DFT results

Crystal & Symmetry & Theory & Double refraction & Refr. index \\
\hline
Be(N3)Br & C2/m & r²SCAN, of the electrons alone, at long wavelengths & 0.247 & 1.704 \\
Ti₂O₃(C₂O₄) & P-1, #2 & r²SCAN, of the electrons alone, at long wavelengths & 0.380 & 2.147 \\
LiAlTe2 & I-42d & r²SCAN, of the electrons alone, at long wavelengths & 0.054 & 2.370 \\
YSeBr & Pmmn, #59 & r²SCAN, of the electrons alone & 0.357 & 2.156 \\
LiAlGeO₄ & R3, #146 & r²SCAN, of the electrons alone, at long wavelengths & 0.018 & 1.636 \\
Cs₃HfTe₃I & P6₃, #173 & r²SCAN, of the electrons alone, at long wavelengths & 1.094 & 2.455 \\
K2Se3 & Cmc21 & r²SCAN, of the electrons alone, at long wavelengths & 0.914 & 2.399 \\
ScCl₃ & R-3, #148 & r²SCAN, of the electrons alone, at long wavelengths & 0.141 & 1.809 \\
KNaBe2F6 & Cm & r²SCAN, of the electrons alone, at long wavelengths & 0.007 & 1.338 \\
Li₂HfO₃ & C2/c, #15 & HSE06, of the electrons alone, at long wavelengths & 0.111 & 1.882 \\
elpasolite Cs₂LiLaCl₆ & - & r²SCAN, of the electrons alone, at long wavelengths & 0.000 & 1.680 \\
Na₅PS₄Br₂ & Amm2, #38 & r²SCAN, of the electrons alone, at long wavelengths & 0.045 & 1.780 \\